Fe3CoPt4 (#123), (110) slab, 9.5 Å thick / r2SCAN / surface formation energy: 2.28 J/m2
Cd4SnS5 (#139), point defect V_Cd[0] (site 2 of 2), 50 atoms per supercell, pure elements as reference / PET-OMat-S (machine-learned potential) / formation enthalpy: 0.89 eV